zinc-blende GaAs (F-43m), Be on Ga's site next to S on As's site, charge 0, atom: S with 1 Be at 2.29 Å and 3 Ga at 2.47 Å, part of the defect by r2SCAN ΔSCF (remark: such values missed their lab check, which had only other elements; one k-point can split like atoms by about 0.3 eV) → S 2p core-level binding energy shift relative to substitutional S on the As site in charge state +1 -0.29 eV, initial-state S 2p binding-energy shift with respect to the S_As defect with charge +1 -0.36 eV, core-hole screening contribution to the S 2p binding-energy shift with respect to substitutional S_As with charge +1 0.07 eV